Computed values

Q: What does DFT-r2SCAN give for Mg4Ag5Au (C2/m)?
A: The minimum Mg–Ag interatomic distance is 2.78 Å, the minimum Mg–Au interatomic distance is 2.78 Å and the minimum Ag–Au interatomic distance is 2.86 Å.

Task: estimate the r²SCAN+rVV10 result for PdIBr₄ (P1̄).
Answer: minimum Pd–Br interatomic distance 2.47 Å and minimum I–Br interatomic distance 2.69 Å

Q: What does DFT-r2SCAN give for TaMo₂Cr (P4mm)?
A: The minimum Mo–Cr interatomic distance is 2.66 Å, the minimum Ta–Cr interatomic distance is 2.69 Å and the first-neighbor distance r(Mo–Mo) is 2.70 Å.

Q: What does DFT-r2SCAN give for CsK₂TaO₄ (I4̄2m)?
A: The minimum Ta–O interatomic distance is 1.86 Å, the minimum K–O interatomic distance is 2.62 Å and the minimum Cs–O interatomic distance is 3.26 Å.